First-principles data

tetragonal YCu4Zn8 (I4/mmm) by DFT (r2SCAN) => mean Bader basin volume (Y) 15.3 Å³, mean Bader basin volume (Cu) 13.5 Å³, mean Bader basin volume (Zn) 14.4 Å³